Computed values

We ran r2SCAN+rVV10 on Au2S3 (space group Fdd2, #43) and found that its net magnetization is 0.00 μB/atom.

When n = 2 Ruddlesden–Popper Ti2Sr3O7 is calculated with r2SCAN meta-GGA, the net magnetization is 0.00 μB/atom.

We ran r2SCAN meta-GGA on MoIrSi (space group Pnma) and found that its net magnetization is 0.00 μB/atom.

We ran r2SCAN+rVV10 on BiIn2Sb (space group I-42d, #122) and found that its net magnetization is 0.00 μB/atom.

We ran r2SCAN+rVV10 on GaMg2CuS4 (space group Pmn2_1, #31) and found that its net magnetization is 0.00 μB/atom.

When TlBS2 (space group R-3m) is calculated with r2SCAN meta-GGA, the net magnetization is 0.00 μB/atom.

When Y3Zr2Sb3 (space group P63/mcm) is calculated with r2SCAN+rVV10, the net magnetization is 0.00 μB/atom.

We ran r2SCAN meta-GGA on ZnY5Te4 (space group I4/m, #87) and found that its net magnetization is 0.00 μB/atom.